PBEsol predicts that Sr4CoPd3As4 (space group P63/mmc, #194) has a ρ_calc of 6.32 g cm⁻³, an E_hull (compound itself excluded from the hull) of 35 meV per atom and a total density of states (TDOS) at EF of 0.43 per eV per atom.
r2SCAN+U gives LaCu7O12 (space group Im-3) a magnetic moment of 0.00 μB per atom.
r2SCAN+rVV10 gives Sr3As4O12I2 (space group P-3, #147) a ρ_calc of 4.63 g cm⁻³, an E_hull (compound itself excluded from the hull) of 20 meV per atom and a cohesion energy of 4.61 eV/atom.
r2SCAN predicts that VF4 (space group P21/c, #14) has a bulk modulus B of 20 GPa.